First-principles data

CuMnCrS4 (Imma) was studied in HSE06, where its theoretical band gap Eg equals 0.00 eV.
Within HSE06, BaGdAuSe₂S (Cmcm, orthorhombic) is found to have a theoretical band gap Eg of 1.97 eV.
Within HSE06, Ho2Te5O13 (P-1) (remark: 4f levels left out) is found to have a theoretical band gap Eg of 4.17 eV.
SrLaMnO₄ (I4mm, tetragonal) was studied in r2SCAN+U, where its theoretical band gap Eg equals 0.00 eV.
Within HSE06, RbScHBP₂O₉ (P1̄, triclinic) is found to have a theoretical band gap Eg of 7.07 eV.
AgInGe₂O₆ (C2/c, monoclinic) was studied in HSE06, where its theoretical band gap Eg equals 1.79 eV.
Within r²SCAN, CrRhIr₂ (Amm2, orthorhombic) is found to have a theoretical band gap Eg of 0.00 eV.
Within HSE06, LaGeTeO6 (P312) is found to have a theoretical band gap Eg of 0.47 eV.
Li2CeSe2S (Cmmm) was studied in HSE06, where its theoretical band gap Eg equals 1.53 eV.
SrAlO(BO₃) (Pccn, orthorhombic) was studied in HSE06, where its theoretical band gap Eg equals 6.49 eV.
Within HSE06, Ca₂Ni₄Sb₃As (P4̄m2, tetragonal) is found to have a theoretical band gap Eg of 0.00 eV.
Within HSE06, Cs2WBr4Cl2 (C2/m) is found to have a theoretical band gap Eg of 1.22 eV.